Computed values

When a sheet of HfSnSe2Te2 [Pm] (2 layers) is calculated with LDA, the DOS near EF (about ±0.2 eV) is 0.213 states/eV per atom.